According to r2SCAN+U, CoTe₂O₅ (#60) has an average Bader volume per Co atom of 9.6 Å³, an average Bader volume per Te atom of 17.3 Å³ and an average Bader volume per O atom of 14.7 Å³.
At the r2SCAN+U level, zinc nickel oxide (ZnNi₄O₈) (#166) shows an average Bader volume per Zn atom of 9.4 Å³, an average Bader volume per Ni atom of 7.2 Å³ and an average Bader volume per O atom of 12.3 Å³.
At the r2SCAN+rVV10 level, C9H13N3OSSn (P21) shows an average Bader volume per N atom of 17.3 Å³, an average Bader volume per H atom of 7.2 Å³, an average Bader volume per Sn atom of 16.7 Å³, an average Bader volume per C atom of 11.0 Å³, an average Bader volume per O atom of 15.9 Å³ and an average Bader volume per S atom of 26.5 Å³.
At the r²SCAN level, CaYMgIn intermetallic (#216) shows an average Bader volume per Ca atom of 15.5 Å³, an average Bader volume per Y atom of 22.0 Å³, an average Bader volume per Mg atom of 26.0 Å³ and an average Bader volume per In atom of 46.9 Å³.
According to r²SCAN, Pd₃Pt₃In₂ intermetallic (#47) has an average Bader volume per Pd atom of 15.6 Å³, an average Bader volume per Pt atom of 18.2 Å³ and an average Bader volume per In atom of 13.6 Å³.
At the r²SCAN level, lanthanum rhodium arsenide (LaRhAs₂) (#63) shows an average Bader volume per La atom of 22.0 Å³, an average Bader volume per Rh atom of 18.5 Å³ and an average Bader volume per As atom of 21.5 Å³.
According to r²SCAN, hafnium nickel phosphide (HfNiP) (#194) has an average Bader volume per Hf atom of 13.0 Å³, an average Bader volume per Ni atom of 13.1 Å³ and an average Bader volume per P atom of 16.9 Å³.
According to r2SCAN+rVV10, potassium thallium silver chloride (K₃Tl₄AgCl₈) (#166) has an average Bader volume per K atom of 20.3 Å³, an average Bader volume per Tl atom of 32.0 Å³, an average Bader volume per Ag atom of 21.9 Å³ and an average Bader volume per Cl atom of 33.0 Å³.
According to r2SCAN+U, BaV4F12 (I4/mmm) has an average Bader volume per Ba atom of 20.7 Å³, an average Bader volume per V atom of 8.9 Å³ and an average Bader volume per F atom of 14.9 Å³.
According to r2SCAN+rVV10, C₁₆H₁₂N₈PdPtS₄ (#12) has an average Bader volume per Pd atom of 16.7 Å³, an average Bader volume per Pt atom of 18.1 Å³, an average Bader volume per C atom of 9.5 Å³, an average Bader volume per N atom of 20.0 Å³, an average Bader volume per H atom of 6.5 Å³ and an average Bader volume per S atom of 29.0 Å³.
According to r²SCAN, V₆C₂N (#162) has an average Bader volume per V atom of 10.6 Å³, an average Bader volume per C atom of 10.8 Å³ and an average Bader volume per N atom of 10.1 Å³.
According to r²SCAN, Mg6CuZn (I4/mmm) has an average Bader volume per Mg atom of 14.9 Å³, an average Bader volume per Cu atom of 32.3 Å³ and an average Bader volume per Zn atom of 33.1 Å³.
At the r2SCAN+rVV10 level, EuGeS₃ (#2) shows an average Bader volume per Eu atom of 20.9 Å³, an average Bader volume per Ge atom of 12.9 Å³ and an average Bader volume per S atom of 29.6 Å³.
At the r2SCAN+rVV10 level, LaFeP (P4/nmm) shows an average Bader volume per La atom of 29.2 Å³, an average Bader volume per Fe atom of 10.9 Å³ and an average Bader volume per P atom of 21.2 Å³.
At the r²SCAN level, lanthanum rhodium iridium antimonide (La₂RhIr₃Sb₄) (#115) shows an average Bader volume per La atom of 22.1 Å³, an average Bader volume per Rh atom of 20.5 Å³, an average Bader volume per Ir atom of 23.9 Å³ and an average Bader volume per Sb atom of 20.7 Å³.
At the r²SCAN level, Pd2AgZn9 (P4/mmm) shows an average Bader volume per Pd atom of 17.6 Å³, an average Bader volume per Ag atom of 17.6 Å³ and an average Bader volume per Zn atom of 13.0 Å³.
According to r²SCAN, sodium cerium neptunium nitride (Na₂CeNpN₄) (#10) has an average Bader volume per Na atom of 9.1 Å³, an average Bader volume per Ce atom of 17.3 Å³, an average Bader volume per Np atom of 15.8 Å³ and an average Bader volume per N atom of 17.1 Å³.
At the r²SCAN level, Y2Au3In5 (Cmc21) shows an average Bader volume per Y atom of 17.0 Å³, an average Bader volume per Au atom of 27.3 Å³ and an average Bader volume per In atom of 22.1 Å³.
At the r²SCAN level, ScHf₃Pt₁₂ intermetallic (#123) shows an average Bader volume per Sc atom of 9.2 Å³, an average Bader volume per Hf atom of 11.3 Å³ and an average Bader volume per Pt atom of 17.7 Å³.
At the r2SCAN+U+rVV10 level, cesium manganese tin bromide (Cs₄Mn₃SnBr₁₂) (#229) shows an average Bader volume per Cs atom of 38.6 Å³, an average Bader volume per Mn atom of 12.3 Å³, an average Bader volume per Sn atom of 21.1 Å³ and an average Bader volume per Br atom of 37.0 Å³.
At the r²SCAN level, CaLa2MgRu (P4/mmm) shows an average Bader volume per Ca atom of 26.0 Å³, an average Bader volume per La atom of 32.8 Å³, an average Bader volume per Mg atom of 18.5 Å³ and an average Bader volume per Ru atom of 48.6 Å³.
At the r²SCAN level, La₄AgAu₃ intermetallic (#6) shows an average Bader volume per La atom of 24.6 Å³, an average Bader volume per Ag atom of 28.9 Å³ and an average Bader volume per Au atom of 31.8 Å³.
According to r²SCAN, Ta2FeB2 (P4/mbm) has an average Bader volume per Ta atom of 12.3 Å³, an average Bader volume per Fe atom of 11.6 Å³ and an average Bader volume per B atom of 10.0 Å³.
At the r2SCAN+rVV10 level, C₁₄H₁₀N₂O₉Re₂ (#2) shows an average Bader volume per N atom of 12.2 Å³, an average Bader volume per H atom of 6.3 Å³, an average Bader volume per Re atom of 15.2 Å³, an average Bader volume per C atom of 9.7 Å³ and an average Bader volume per O atom of 19.3 Å³.
At the r²SCAN level, β-CoSn₃ shows an average Bader volume per Co atom of 14.2 Å³ and an average Bader volume per Sn atom of 23.3 Å³.
At the r²SCAN level, Au₆Zn₈Ga intermetallic (#148) shows an average Bader volume per Au atom of 22.3 Å³, an average Bader volume per Zn atom of 13.9 Å³ and an average Bader volume per Ga atom of 13.9 Å³.
At the r²SCAN level, BaGe7N10 (Pc) shows an average Bader volume per Ba atom of 28.2 Å³, an average Bader volume per Ge atom of 8.8 Å³ and an average Bader volume per N atom of 16.0 Å³.
According to r²SCAN, PtAu₂Zn₆ intermetallic (#69) has an average Bader volume per Pt atom of 20.4 Å³, an average Bader volume per Au atom of 20.1 Å³ and an average Bader volume per Zn atom of 12.1 Å³.
At the r²SCAN level, EuAl₃(BO₃)₄ (#5) shows an average Bader volume per Eu atom of 14.6 Å³, an average Bader volume per Al atom of 3.2 Å³, an average Bader volume per B atom of 1.4 Å³ and an average Bader volume per O atom of 12.7 Å³.
At the r²SCAN level, Cr4AlB6 (Cmmm) shows an average Bader volume per Cr atom of 9.4 Å³, an average Bader volume per Al atom of 7.1 Å³ and an average Bader volume per B atom of 8.1 Å³.
According to r²SCAN, Cs2Tl3NpO6 (C2/m) has an average Bader volume per Cs atom of 33.9 Å³, an average Bader volume per Tl atom of 31.9 Å³, an average Bader volume per Np atom of 13.4 Å³ and an average Bader volume per O atom of 15.3 Å³.
According to r²SCAN, rubidium copper fluoride (RbCuF₅) (#123) has an average Bader volume per Rb atom of 25.4 Å³, an average Bader volume per Cu atom of 6.3 Å³ and an average Bader volume per F atom of 15.1 Å³.